N$_{i}$ in c-boron monoarsenide ([defect] = 1×10²⁰ cm⁻³, q = +1, ignoring scattering from mobile carriers) was studied in PBEsol (partly with r²SCAN force constants) + T-matrix and Boltzmann transport (remark: the same calculation in r2SCAN missed its lab check on dopants that give free carriers; from a small supercell, whose images affect the defect strongly; rough, as an atom is too loosely held to be harmonic; rough, as its distortion may be an artifact of one k-point), where its mean phonon-defect scattering rate at 1.5 THz (force-constant perturbation only) equals 1.2 ns⁻¹, its mean phonon-defect scattering rate at 2 THz (force-constant perturbation only) equals 5.2 ns⁻¹, its mean phonon-defect scattering rate at 3 THz (force-constant perturbation only) equals 72 ns⁻¹, its mean phonon-defect scattering rate at 4 THz (force-constant perturbation only) equals 110 ns⁻¹, its mean phonon-defect scattering rate at 6 THz (force-constant perturbation only) equals 42 ns⁻¹ and its mean phonon-defect scattering rate at 8 THz (force-constant perturbation only) equals 32 ns⁻¹.

Within r²SCAN + T-matrix and Boltzmann transport, Ag$_{C}$ in cubic diamond (carbon) (1×10^20 uncharged defects per cm³, each with 3 unpaired electrons) (remark: this method missed its lab check; leaves out scattering by the defect's spin or reorientation) is found to have a mean phonon-defect scattering rate at 4 THz (force-constant perturbation only) of 0.33 ns⁻¹, a mean phonon-defect scattering rate at 6 THz (force-constant perturbation only) of 1.8 ns⁻¹, a mean phonon-defect scattering rate at 8 THz (force-constant perturbation only) of 7.7 ns⁻¹, a mean phonon-defect scattering rate at 12 THz (force-constant perturbation only) of 260 ns⁻¹, a mean phonon-defect scattering rate at 16 THz (force-constant perturbation only) of 130 ns⁻¹ and a mean phonon-defect scattering rate at 24 THz (force-constant perturbation only) of 100 ns⁻¹.

Li$_{i}$ in magnesium monoxide (MgO) (Fm$\bar{3}$m, no. 225) ([defect] = 1×10²⁰ cm⁻³, q = +1, ignoring scattering from mobile carriers) was studied in PBEsol (partly with r²SCAN force constants) + T-matrix and Boltzmann transport (remark: the same calculation in r2SCAN missed its lab check on dopants that give free carriers; the defect's scattering is probably a little low), where its mean phonon-defect scattering rate at 2 THz (force-constant perturbation only) equals 3.8 ns⁻¹, its mean phonon-defect scattering rate at 3 THz (force-constant perturbation only) equals 22 ns⁻¹, its mean phonon-defect scattering rate at 4 THz (force-constant perturbation only) equals 66 ns⁻¹, its mean phonon-defect scattering rate at 6 THz (force-constant perturbation only) equals 120 ns⁻¹, its mean phonon-defect scattering rate at 8 THz (force-constant perturbation only) equals 130 ns⁻¹ and its mean phonon-defect scattering rate at 12 THz (force-constant perturbation only) equals 190 ns⁻¹.

N on O's site in wurtzite ZnO (P63mc) (charge -1, no free-carrier scattering, 1e20 defects/cm³) was studied in HSE06 (partly with r²SCAN force constants) + T-matrix and Boltzmann transport (remark: the same calculation in r2SCAN missed its lab check on dopants that give free carriers; the defect's scattering is probably a little low; the longest shear waves are probably too slow), where its mean phonon-defect scattering rate at 0.5 THz (force-constant perturbation only) equals 0.0035 ns⁻¹ and its mean phonon-defect scattering rate at 1 THz (force-constant perturbation only) equals 0.055 ns⁻¹.

Nb on Al's site in α-Al2O3 (R-3c) (charge -1, 3 unpaired electrons, no free-carrier scattering, 1e20 defects/cm³) was studied in r²SCAN + T-matrix and Boltzmann transport (remark: this method missed its lab check on dopants that give free carriers; the defect's scattering is probably a little low; leaves out scattering by the defect's spin or reorientation), where its mean phonon-defect scattering rate at 2 THz (force-constant perturbation only) equals 0.82 ns⁻¹, its mean phonon-defect scattering rate at 3 THz (force-constant perturbation only) equals 4.4 ns⁻¹, its mean phonon-defect scattering rate at 4 THz (force-constant perturbation only) equals 15 ns⁻¹, its mean phonon-defect scattering rate at 6 THz (force-constant perturbation only) equals 87 ns⁻¹, its mean phonon-defect scattering rate at 8 THz (force-constant perturbation only) equals 120 ns⁻¹ and its mean phonon-defect scattering rate at 12 THz (force-constant perturbation only) equals 160 ns⁻¹.

Within r²SCAN + T-matrix and Boltzmann transport, Sb on Ge's site in rutile GeO2 (P42/mnm) (charge +1, no free-carrier scattering, 1e20 defects/cm³) (remark: this method missed its lab check on dopants that give free carriers; the defect's scattering is probably a little low) is found to have a mean phonon-defect scattering rate at 1.5 THz (force-constant perturbation only) of 0.065 ns⁻¹, a mean phonon-defect scattering rate at 2 THz (force-constant perturbation only) of 0.18 ns⁻¹, a mean phonon-defect scattering rate at 3 THz (force-constant perturbation only) of 0.85 ns⁻¹, a mean phonon-defect scattering rate at 4 THz (force-constant perturbation only) of 3.9 ns⁻¹, a mean phonon-defect scattering rate at 6 THz (force-constant perturbation only) of 16 ns⁻¹ and a mean phonon-defect scattering rate at 8 THz (force-constant perturbation only) of 23 ns⁻¹.

Within r²SCAN + T-matrix and Boltzmann transport, S$_{P}$ in zincblende boron monophosphide ([defect] = 1×10²⁰ cm⁻³, q = +1, ignoring scattering from mobile carriers) (remark: this method missed its lab check on dopants that give free carriers) is found to have a mean phonon-defect scattering rate at 1.5 THz (force-constant perturbation only) of 0.0021 ns⁻¹, a mean phonon-defect scattering rate at 2 THz (force-constant perturbation only) of 0.0065 ns⁻¹, a mean phonon-defect scattering rate at 3 THz (force-constant perturbation only) of 0.033 ns⁻¹, a mean phonon-defect scattering rate at 4 THz (force-constant perturbation only) of 0.11 ns⁻¹, a mean phonon-defect scattering rate at 6 THz (force-constant perturbation only) of 0.62 ns⁻¹ and a mean phonon-defect scattering rate at 8 THz (force-constant perturbation only) of 2.9 ns⁻¹.

Within HSE06 (partly with r²SCAN force constants) + T-matrix and Boltzmann transport, F$_{i}$ in diamond cubic elemental silicon ([defect] = 1×10²⁰ cm⁻³, q = -1, ignoring scattering from mobile carriers) (remark: the same calculation in r2SCAN missed its lab check on dopants that give free carriers) is found to have a mean phonon-defect scattering rate at 1 THz (force-constant perturbation only) of 0.029 ns⁻¹, a mean phonon-defect scattering rate at 1.5 THz (force-constant perturbation only) of 0.17 ns⁻¹, a mean phonon-defect scattering rate at 2 THz (force-constant perturbation only) of 0.78 ns⁻¹, a mean phonon-defect scattering rate at 3 THz (force-constant perturbation only) of 100 ns⁻¹, a mean phonon-defect scattering rate at 4 THz (force-constant perturbation only) of 110 ns⁻¹ and a mean phonon-defect scattering rate at 6 THz (force-constant perturbation only) of 55 ns⁻¹.

Interstitial Mg in 4H-SiC (P63mc) (4H polytype, charge +2, no free-carrier scattering, 1e20 defects/cm³) was studied in PBEsol (partly with r²SCAN force constants) + T-matrix and Boltzmann transport (remark: the same calculation in r2SCAN missed its lab check on dopants that give free carriers; the defect's scattering is probably a little low; from a small supercell, whose images affect the defect strongly), where its mean phonon-defect scattering rate at 2 THz (force-constant perturbation only) equals 0.064 ns⁻¹, its mean phonon-defect scattering rate at 3 THz (force-constant perturbation only) equals 0.35 ns⁻¹, its mean phonon-defect scattering rate at 4 THz (force-constant perturbation only) equals 1.2 ns⁻¹, its mean phonon-defect scattering rate at 6 THz (force-constant perturbation only) equals 8.4 ns⁻¹, its mean phonon-defect scattering rate at 8 THz (force-constant perturbation only) equals 73 ns⁻¹ and its mean phonon-defect scattering rate at 12 THz (force-constant perturbation only) equals 160 ns⁻¹.

Within r²SCAN + T-matrix and Boltzmann transport, C$_{Al}$ in wurtzite aluminium nitride (charge state -1, off-center C, free-carrier scattering neglected, defect concentration 1×10²⁰ cm⁻³) (remark: this method missed its lab check on dopants that give free carriers; the defect's scattering is probably a little low) is found to have a mean phonon-defect scattering rate at 2 THz (force-constant perturbation only) of 0.36 ns⁻¹, a mean phonon-defect scattering rate at 3 THz (force-constant perturbation only) of 2.1 ns⁻¹, a mean phonon-defect scattering rate at 4 THz (force-constant perturbation only) of 8.1 ns⁻¹, a mean phonon-defect scattering rate at 6 THz (force-constant perturbation only) of 110 ns⁻¹, a mean phonon-defect scattering rate at 8 THz (force-constant perturbation only) of 130 ns⁻¹ and a mean phonon-defect scattering rate at 12 THz (force-constant perturbation only) of 130 ns⁻¹.

Al$_{Ga}$ in zincblende gallium monophosphide (1 × 10²⁰ neutral defects per cubic centimeter) was studied in HSE06 (partly with r²SCAN force constants) + T-matrix and Boltzmann transport (remark: the same calculation in r2SCAN missed its lab check), where its mean phonon-defect scattering rate at 0.5 THz (force-constant perturbation only) equals 9.7e-05 ns⁻¹, its mean phonon-defect scattering rate at 1 THz (force-constant perturbation only) equals 0.0019 ns⁻¹, its mean phonon-defect scattering rate at 1.5 THz (force-constant perturbation only) equals 0.012 ns⁻¹, its mean phonon-defect scattering rate at 2 THz (force-constant perturbation only) equals 0.056 ns⁻¹ and its mean phonon-defect scattering rate at 3 THz (force-constant perturbation only) equals 0.99 ns⁻¹.

Zn$_{Ga}$ in zincblende gallium monoarsenide (F$\bar{4}$3m, no. 216) ([defect] = 1×10²⁰ cm⁻³, q = -1, ignoring scattering from mobile carriers) was studied in PBEsol (partly with r²SCAN force constants) + T-matrix and Boltzmann transport (remark: the same calculation in r2SCAN missed its lab check on dopants that give free carriers; the defect's scattering is probably a little low; the change in the bonds probably reaches beyond the atoms calculated), where its mean phonon-defect scattering rate at 0.5 THz (force-constant perturbation only) equals 0.0037 ns⁻¹, its mean phonon-defect scattering rate at 1 THz (force-constant perturbation only) equals 0.080 ns⁻¹, its mean phonon-defect scattering rate at 1.5 THz (force-constant perturbation only) equals 1.1 ns⁻¹, its mean phonon-defect scattering rate at 2 THz (force-constant perturbation only) equals 9.3 ns⁻¹, its mean phonon-defect scattering rate at 3 THz (force-constant perturbation only) equals 16 ns⁻¹ and its mean phonon-defect scattering rate at 4 THz (force-constant perturbation only) equals 0.62 ns⁻¹.